Calculated properties

| Formula | Symmetry | Case | Theory | Remark | E_surf [J m⁻²] |
|---|---|---|---|---|---|
| Mo3 W4 | C2/m, No. 12 | (001) surface plane, slab thickness = 15.6 Å | r²SCAN+SOC | doubtful: it includes the strain energy of another functional's geometry | 4.04 |
| In5 Sn1 | R32, No. 155 | (10-10) surface plane, slab thickness = 8.2 Å | r²SCAN | doubtful: it includes the strain energy of another functional's geometry | 0.33 |
| Ge4 Ti6 Zr1 | R-3m, No. 166 | (0001) surface plane, slab thickness = 14.0 Å | r²SCAN | - | 1.83 |
| Al3 Co1 Cu1 Rh1 | Amm2, No. 38 | (010) surface plane, slab thickness = 6.2 Å | HSE06 | doubtful: it includes the strain energy of another functional's geometry | 1.56 |
| In3 S2 Se2 | C2/m, No. 12 | (001) surface plane, slab thickness = 6.6 Å | GGA-PBEsol | - | 0.29 |
| anti-rutile dititanium nitride | - | (001) surface plane, slab thickness = 4.5 Å | PET-OMat-S (machine-learned potential) | - | 2.57 |
| ruthenium metal | R-3m, No. 166 | (11-20) surface plane, slab thickness = 6.7 Å | r²SCAN+SOC | doubtful: it includes the strain energy of another functional's geometry | 3.40 |
| In1 Ir1 O4 | P21/c, No. 14 | (001) surface plane, slab thickness = 5.2 Å | CHGNet 0.3.0 (machine-learned potential) | - | 0.80 |
| Ga8 Mg1 Ni6 | R-3, No. 148 | (0001) surface plane, slab thickness = 9.6 Å | HSE06 | doubtful: it includes the strain energy of another functional's geometry | 1.53 |
| Sc5Bi | Cmmm | (010) surface, 7.0 Å film | r²SCAN | - | 1.53 |
| Sc6RuCo | I4/mmm | (100) surface, 4.4 Å film | r²SCAN | doubtful | 1.37 |
| Hf3TaNi2 | Fmm2 | (110) surface, 4.4 Å film | SevenNet-l3i5 (machine-learned potential) | - | 1.39 |
| IrZn8 | I4/mmm | (100) surface, 4.1 Å film | HISS | doubtful: it includes the strain energy of another functional's geometry | 1.00 |
| Bi3 In1 S6 | P21/m, No. 11 | (010) surface plane, slab thickness = 6.0 Å | r²SCAN | doubtful: it includes the strain energy of another functional's geometry | 0.51 |
| PtSn2 | P21/c | (100) surface, 12.1 Å film | r²SCAN+SOC | doubtful: it includes the strain energy of another functional's geometry | 0.86 |
| perovskite zinc metagermanate | Pnma, No. 62 | (001) surface plane, slab thickness = 7.5 Å | LDA | doubtful: it includes the strain energy of another functional's geometry | 1.74 |
| Ge3 Ni2 O8 | C2/m, No. 12 | (100) surface plane, slab thickness = 4.7 Å | MACE-MPA-0 (machine-learned potential) | - | 0.81 |
| filled β-Mn-type Mo3Pt2N | - | (001) surface plane, slab thickness = 5.1 Å | MACE-MPA-0 (machine-learned potential) | - | 2.47 |
| Al8 In1 | I4/mmm, No. 139 | (100) surface plane, slab thickness = 13.2 Å | MS1 | doubtful: it includes the strain energy of another functional's geometry | 0.96 |
| La2Rh2Ga | Cmce | (110) surface, 5.1 Å film | r²SCAN+SOC | doubtful: it includes the strain energy of another functional's geometry | 1.07 |
| Be1 Cd1 Se2 | Pna21, No. 33 | (100) surface plane, slab thickness = 16.8 Å | GGA-PBEsol | - | 0.39 |
| Fe1 Sc6 Se2 | P-62m, No. 189 | (10-10) surface plane, slab thickness = 6.3 Å | LDA | doubtful: it includes the strain energy of another functional's geometry | 0.96 |
| As2 Rh1 Sc6 | P-62m, No. 189 | (10-10) surface plane, slab thickness = 12.7 Å | r²SCAN | - | 0.92 |
| ScAsS | P4/nmm | (100) surface, 9.1 Å film | SCAN+rVV10 | doubtful: it includes the strain energy of another functional's geometry | 1.19 |
| Cd1 K2 P2 Rb2 | R-3m, No. 166 | (11-20) surface plane, slab thickness = 14.5 Å | r²SCAN | - | 0.29 |
| C1 Ge9 | Imm2, No. 44 | (100) surface plane, slab thickness = 7.7 Å | r²SCAN+D3(BJ) | doubtful: it includes the strain energy of another functional's geometry | 1.15 |
| Bi2 Co1 Hf4 | I4/mcm, No. 140 | (100) surface plane, slab thickness = 10.9 Å | PET-OMat-S (machine-learned potential) | - | 1.06 |
| Hf2 N2 O1 | P21/m, No. 11 | (010) surface plane, slab thickness = 5.1 Å | LDA | doubtful: it includes the strain energy of another functional's geometry | 2.38 |
| Ge1 In1 N2 Zr4 | P-6m2, No. 187 | (11-20) surface plane, slab thickness = 8.1 Å | r²SCAN+SOC | doubtful: it includes the strain energy of another functional's geometry | 1.68 |
| C1 Ga1 Ti3 | P4/mbm, No. 127 | (100) surface plane, slab thickness = 11.6 Å | mBEEF | doubtful: it includes the strain energy of another functional's geometry | 2.28 |
| Cl2 I4 Rb2 Zr1 | C2/m, No. 12 | (001) surface plane, slab thickness = 6.4 Å | r²SCAN+rVV10 | - | 0.11 |
| Co1 Pt1 Si1 | F-43m, No. 216 | (110) surface plane, slab thickness = 5.8 Å | MACE-MPA-0 (machine-learned potential) | - | 1.74 |